At the PBEsol level, Sc5S6 in C2/m, no. 12 (wavelength: 633, thickness: 10) shows a redness (a*) of -10, a CIELAB yellow-blue coordinate b* of -15, a chroma √(a*² + b*²) of 18, an α_sol (flat surface) of 53 %, a light transmittance τv of a layer of thickness 10 nm under daylight illumination of 79 % and a width of the photon-energy range with indefinite permittivity of 0.00 eV.
According to r2SCAN, KBa2Nb3O9 in P-3m1, no. 164 (wavelength: 1000, thickness: 10) has a redness (a*) of 46, a CIELAB yellow-blue coordinate b* of -15, a chroma √(a*² + b*²) of 48, an α_sol (flat surface) of 46 %, a light transmittance τv of a layer of thickness 10 nm under daylight illumination of 98 % and a width of the photon-energy range with indefinite permittivity of 0.00 eV.